Calculated properties

When the (10-10) surface of hcp copper [No. 194] (film thickness 8.7 Å) is calculated with DFT (PBEsol), the mean distance to the nearest neighbour is 2.486 Å, the distance between the film's outermost nuclei is 7.134 Å and the shortest distance between two atoms is 2.462 Å.

We ran DFT (PBE) on the (11-20) surface of ordered Mg0.5Cd0.5Te [No. 156] (film thickness 4.6 Å) and found that its mean distance to the nearest neighbour is 2.762 Å, its distance between the film's outermost nuclei is 2.841 Å and its shortest distance between two atoms is 2.747 Å.

We ran DFT (PBE) on a (111) slab of PtNi3 (thickness ~8 Å, Fe replacing the outermost Pt atoms) and found that its mean distance to the nearest neighbour is 2.499 Å, its height between the outermost atoms is 6.173 Å and its distance from a replaced site to the nearest atom of the rest of the film is 2.486 Å.

When the (0001) surface of beta-molybdenum disilicide [No. 180] (film thickness 8.8 Å) is calculated with DFT (PBE), the mean distance to the nearest neighbour is 2.502 Å, the distance between the film's outermost nuclei is 6.689 Å and the shortest distance between two atoms is 2.453 Å.

We ran DFT (PBE) on the (110) surface of IrSn4 [Ccce] (5.6 Å film) and found that its mean distance to the nearest neighbour is 2.668 Å, its distance between the film's outermost nuclei is 3.683 Å and its shortest distance between two atoms is 2.611 Å.

When the (001) surface of ordered In0.5Ga0.5Bi [No. 115] (film thickness 4.7 Å) is calculated with DFT-LDA, the mean distance to the nearest neighbour is 2.955 Å, the distance between the film's outermost nuclei is 3.609 Å and the shortest distance between two atoms is 2.955 Å.

We ran DFT (PBEsol) on the (110) surface of ordered Sn0.5Ge0.5Te [No. 123] (film thickness 9.1 Å) and found that its mean distance to the nearest neighbour is 2.934 Å, its distance between the film's outermost nuclei is 6.114 Å and its shortest distance between two atoms is 2.788 Å.

We ran DFT (PBEsol) on the (110) surface of zinc-blende HfC [F-43m] (7.1 Å film) and found that its mean distance to the nearest neighbour is 2.094 Å, its distance between the film's outermost nuclei is 5.176 Å and its shortest distance between two atoms is 2.081 Å.

We ran DFT (PBEsol) on the (10-11) surface of gadolinium oxyselenide [No. 164] (film thickness 9.0 Å) and found that its mean distance to the nearest neighbour is 2.317 Å, its distance between the film's outermost nuclei is 7.709 Å and its shortest distance between two atoms is 2.095 Å.

We ran rev-vdW-DF2 on an ultrathin sheet of rucklidgeite (PbBi2Te4) (2L) and found that its mean distance to the nearest neighbour is 3.145 Å, its height between the outermost atoms is 25.48 Å and its mean spacing of the layers is 14.11 Å.

We ran DFT (PBE) on the (11-20) surface of WC-type MoN [P-6m2] (4.3 Å film) and found that its mean distance to the nearest neighbour is 2.091 Å, its distance between the film's outermost nuclei is 2.718 Å and its shortest distance between two atoms is 2.062 Å.

When the (11-20) surface of Ti2PtNiGe2 [No. 160] (film thickness 6.1 Å) is calculated with DFT (PBEsol), the mean distance to the nearest neighbour is 2.386 Å, the distance between the film's outermost nuclei is 4.112 Å and the shortest distance between two atoms is 2.328 Å.

We ran DFT (PBE) on the (001) surface of RuPtGeSi [No. 4] (film thickness 14.7 Å) and found that its mean distance to the nearest neighbour is 2.505 Å, its distance between the film's outermost nuclei is 13.33 Å and its shortest distance between two atoms is 2.378 Å.

When the (11-20) surface of Zn2AsBr [No. 160] (film thickness 4.0 Å) is calculated with DFT-LDA, the mean distance to the nearest neighbour is 2.337 Å, the distance between the film's outermost nuclei is 2.983 Å and the shortest distance between two atoms is 2.302 Å.

When the (001) surface of W2MoSi6 [No. 21] (film thickness 13.3 Å) is calculated with DFT (PBE), the mean distance to the nearest neighbour is 2.509 Å, the distance between the film's outermost nuclei is 11.16 Å and the shortest distance between two atoms is 2.443 Å.

When a (110) film of RhPd (about 8 Å thick ({100} on the underlying cubic axes), with Ag for the outermost Pd) is calculated with DFT (PBEsol), the mean distance to the nearest neighbour is 2.643 Å, the height between the outermost atoms is 6.160 Å and the distance from a replaced site to the nearest atom of the rest of the film is 2.720 Å.

We ran DFT (PBE) on the (10-10) surface of ZrN [P63/mmc] (13.8 Å film) and found that its mean distance to the nearest neighbour is 2.264 Å, its distance between the film's outermost nuclei is 12.46 Å and its shortest distance between two atoms is 2.208 Å.

We ran DFT (PBEsol) on the (11-20) surface of TiW2CN2 [No. 187] (film thickness 8.6 Å) and found that its mean distance to the nearest neighbour is 2.082 Å, its distance between the film's outermost nuclei is 7.001 Å and its shortest distance between two atoms is 1.961 Å.

We ran r2SCAN meta-GGA on the (100) surface of face-centered tetragonal indium (film thickness 16.8 Å) and found that its mean distance to the nearest neighbour is 3.249 Å, its distance between the film's outermost nuclei is 14.79 Å and its shortest distance between two atoms is 3.220 Å.

When the (010) surface of titanium disilicide [No. 71] (film thickness 15.4 Å) is calculated with DFT (PBE), the mean distance to the nearest neighbour is 2.629 Å, the distance between the film's outermost nuclei is 13.72 Å and the shortest distance between two atoms is 2.569 Å.

We ran DFT (PBEsol) on the (110) surface of chalcopyrite copper gallium diselenide (film thickness 5.9 Å) and found that its mean distance to the nearest neighbour is 2.366 Å, its distance between the film's outermost nuclei is 4.552 Å and its shortest distance between two atoms is 2.332 Å.

We ran DFT-LDA on the (11-20) surface of Y3C2Br [No. 164] (film thickness 5.4 Å) and found that its mean distance to the nearest neighbour is 2.411 Å, its distance between the film's outermost nuclei is 4.021 Å and its shortest distance between two atoms is 2.219 Å.

We ran DFT (PBE) on the (11-20) surface of In3PAs2 [P3m1] (6.5 Å film) and found that its mean distance to the nearest neighbour is 2.616 Å, its distance between the film's outermost nuclei is 4.901 Å and its shortest distance between two atoms is 2.544 Å.

We ran DFT (PBEsol) on the (001) surface of Ni3Al4 [C2/m] (13.6 Å film) and found that its mean distance to the nearest neighbour is 2.381 Å, its distance between the film's outermost nuclei is 11.96 Å and its shortest distance between two atoms is 2.334 Å.